Calculated properties

Formula & Case & Functional & Remark & Activation energy from the adsorbed state [eV] \\
\hline
(101) surface of α-cristobalite SiO$_{2}$ with a single-silanol density of 4.9 nm⁻² & etch step (*CH2)SiF2(CH3) + HF(g) + NH3(g) → *CH3 + NH3(g) + SiF3(CH3)(g) (HF breaking the last Si-C back bond, with NH3 as the proton's relay), 1.63 nm² slab model & HSE06-D3(BJ)//r²SCAN+rVV10 with a CCSD(T) cluster correction & r2SCAN+rVV10 missed its lab check on barriers; a higher saddle may lie on the way; a proton is already shared or passed in the adsorbed state; the saddle covers only a later part of the step & 1.79 \\